r²SCAN+rVV10 run on SrPbNdCoTi₂O₉ (P3c1) finished: bulk modulus = 201 GPa
DFT-r2SCAN run on CsNi₃ScHf₂Te₆ (P31m) finished: bulk modulus = 24 GPa
DFT-r2SCAN run on ScNb₂N₂H (P3̄m1) finished: bulk modulus = 254 GPa
DFT-r2SCAN run on BaCdPbP2 (R-3m) finished: bulk modulus = 40 GPa
r²SCAN+rVV10 run on AuGaSe₂ (Ibam) finished: bulk modulus = 30 GPa
r²SCAN+rVV10 run on defect chalcopyrite cadmium gallium telluride (I4̄) finished: bulk modulus = 33 GPa
r²SCAN+rVV10 run on TlNbO₂F₂ (Pc) finished: bulk modulus = 59 GPa
DFT-PBEsol run on Tb₂MgCu₆Al₉ (P6/mmm) finished: bulk modulus = 106 GPa
r²SCAN+rVV10 run on Hf4WMoTe4 (Cmmm) finished: bulk modulus = 64 GPa
DFT-r2SCAN run on BaMg4Ag (Pmma) finished: bulk modulus = 30 GPa
r²SCAN+rVV10 run on Mg₃Si₂O₅(OH)₄ (P31m) finished: bulk modulus = 79 GPa
r²SCAN+U run on NbVO3F (Cc) finished: bulk modulus = 152 GPa
DFT-PBEsol run on BaAg₈ (Cmcm) finished: bulk modulus = 69 GPa
r²SCAN+rVV10 run on CaNd₂Te₄ (I4̄2d) finished: bulk modulus = 50 GPa
r²SCAN+U run on Bi₂FeScO₆ (P2₁) finished: bulk modulus = 93 GPa
r²SCAN+U run on BaMo₂O₄ (Pnma) finished: bulk modulus = 157 GPa